{"compound": "Ba5OS4", "space_group": "I4", "system": "(001) surface", "method": "r2SCAN+rVV10", "surface formation energy [J/m^2]": 0.51}
{"compound": "orthorhombic CsErZnTe3", "space_group": "Cmcm, orthorhombic", "system": "(010) surface plane", "method": "r2SCAN+rVV10", "surface formation energy [J/m^2]": 0.30}
{"compound": "monoclinic Ti8ON3", "space_group": "C2/m, monoclinic", "system": "(201) surface plane", "method": "DFT-r2SCAN", "surface formation energy [J/m^2]": 1.89}
{"compound": "AlV3O9", "space_group": "C2/c", "system": "(001) surface", "method": "DFT-r2SCAN", "surface formation energy [J/m^2]": 0.60}
{"compound": "hexagonal Cr3GaC2", "space_group": "P63/mmc, hexagonal", "system": "(10-10) surface plane", "method": "DFT-r2SCAN", "surface formation energy [J/m^2]": 1.65}
{"compound": "hexagonal Sm3WO6Cl3", "space_group": "P63/m, hexagonal", "system": "(12-30) surface plane", "method": "r2SCAN+rVV10", "surface formation energy [J/m^2]": 0.84}
{"compound": "Cr3Si-type Zr3Hg", "system": "(210) surface plane", "method": "DFT-r2SCAN", "surface formation energy [J/m^2]": 1.88}
{"compound": "monoclinic Ca3CoNb2O9", "space_group": "P21/c, monoclinic", "system": "(10-3) surface plane", "method": "DFT-r2SCAN", "surface formation energy [J/m^2]": 1.20}
{"compound": "PdCu5Ga2", "space_group": "Pbam", "system": "(201) surface", "method": "DFT-r2SCAN", "surface formation energy [J/m^2]": 1.26}
{"compound": "tetragonal KBa2LaF8", "space_group": "I4/mmm, tetragonal", "system": "(111) surface plane", "method": "DFT-r2SCAN", "surface formation energy [J/m^2]": 0.45}
{"compound": "orthorhombic Ag3AsSe4", "space_group": "Pmn21, orthorhombic", "system": "(010) surface plane", "method": "r2SCAN+rVV10", "surface formation energy [J/m^2]": 0.27}
{"compound": "CuHg2AlTe4", "space_group": "I-4", "system": "(103) surface", "method": "r2SCAN+rVV10", "surface formation energy [J/m^2]": 0.45}
{"compound": "Ag2HgGeSe2S2", "space_group": "C2", "system": "(20-1) surface", "method": "DFT-r2SCAN", "remark": "perhaps lowered by a distortion", "surface formation energy [J/m^2]": 0.31}
{"compound": "monoclinic Pb6Se5", "space_group": "C2/m, monoclinic", "system": "(11-2) surface plane", "method": "r2SCAN+rVV10", "surface formation energy [J/m^2]": 0.40}
{"compound": "Ta4Ru", "space_group": "I4/m", "system": "(210) surface", "method": "DFT-r2SCAN", "surface formation energy [J/m^2]": 2.79}
{"compound": "orthorhombic PrMgGa3", "space_group": "Cmcm, orthorhombic", "system": "(010) surface plane", "method": "DFT-r2SCAN", "surface formation energy [J/m^2]": 0.78}
{"compound": "tetragonal Nb5Se2", "space_group": "I4/mmm, tetragonal", "system": "(001) surface plane", "method": "r2SCAN+rVV10", "surface formation energy [J/m^2]": 0.27}
{"compound": "monoclinic Ba5Te3I3", "space_group": "C2/m, monoclinic", "system": "(201) surface plane", "method": "DFT-r2SCAN", "surface formation energy [J/m^2]": 0.27}
{"compound": "triclinic Tl2SiSe3", "space_group": "P-1, triclinic", "system": "(010) surface plane", "method": "DFT-r2SCAN", "surface formation energy [J/m^2]": 0.09}
{"compound": "Bi3ScO6", "space_group": "R-3", "system": "(10-10) surface", "method": "r2SCAN+rVV10", "surface formation energy [J/m^2]": 0.59}
{"compound": "tetragonal bismuth oxyselenide (Bi2O2Se)", "space_group": "I4/mmm, tetragonal", "system": "(001) surface plane", "method": "DFT-r2SCAN", "remark": "may be polar", "surface formation energy [J/m^2]": 1.49}
{"compound": "hexagonal WAl5", "space_group": "P6322, hexagonal", "system": "(0001) surface plane", "method": "DFT-r2SCAN", "surface formation energy [J/m^2]": 1.74}
{"compound": "cubic potassium aluminate", "system": "(100) surface plane", "method": "DFT-r2SCAN", "remark": "perhaps lowered by a distortion", "surface formation energy [J/m^2]": 1.11}
{"compound": "tetragonal ordered Cd0.5Zn0.5Te", "space_group": "I-42d, tetragonal", "system": "(103) surface plane", "method": "r2SCAN+rVV10", "surface formation energy [J/m^2]": 0.54}